DFT results

compound, symmetry, case, method, remark, result
Ti5Pd3 (1 1 0), P4/mmm, 10.2 Å film, r2SCAN meta-GGA, -, work function 4.07 eV
CrAl12 (0 0 1), Im-3, 3.7 Å film, r2SCAN meta-GGA, -, surface energy γ 1.15 J/m2
LiGaSi2O6 (0 0 1), C2/c, 9.9 Å film, MACE-MPA-0 (machine-learned potential), -, surface energy γ 1.29 J/m2
trinickel silicide, Pm-3m, "Ni-site Ti, 1 in 24", HSE06 hybrid DFT, -, N(E) within ~0.4 eV of EF 0.333 states/eV per atom
samarium(III) sulfide (0 0 1), Pnma, 7.5 Å film, DFT (PBEsol), -, work function 6.44 eV
TaNb2MoAs4, P1, -, r2SCAN+SOC, -, heat of formation -0.62 eV atom⁻¹
Y6CSe5, C2/m, -, r2SCAN meta-GGA, -, unit-cell edge length a 6.961 Å; length of lattice vector b 12.03 Å; lattice constant c 6.945 Å
CaMgY2, -, "(110) film, about 8 Å thick (on the ordered crystal's own axes)", DFT (PBEsol), -, work function 3.09 eV
YMnFeSi2 (1 0 0), I-4m2, 7.7 Å film, DFT (PBEsol), -, surface energy γ 2.33 J/m2
Zr2PdGe2 (1 0 0), P4/mbm, 13.2 Å film, r2SCAN meta-GGA, -, surface energy γ 1.85 J/m2
Cu2In2SiS6, Cc, "neutral vacant Si site, 44-atom cell, from the pure elements", r2SCAN meta-GGA, -, defect formation enthalpy ΔHf 3.52 eV
PtNb2S4Se2, C2/m, "2D slab, 2 layers", r2SCAN+SOC, -, N(E) within ~0.2 eV of EF 0.168 states/eV per atom
HfPdCuIn, F-43m, "(110) surface, 13.6 Å film", TM, -, N(E) within ~0.2 eV of EF 0.563 states/eV per atom
Ba2Mg6In (1 0 0), C2/m, 10.6 Å film, optB88-vdW, doubtful: it includes the strain energy of another functional's geometry, surface energy γ 0.52 J/m2
HgZn2Se3, Cc, -, DFT (PBEsol), -, calculated direct band gap 0.366 eV
SrIr2SnSb, P4/nmm, -, MACE-MPA-0 (machine-learned potential), -, heat of formation -0.50 eV atom⁻¹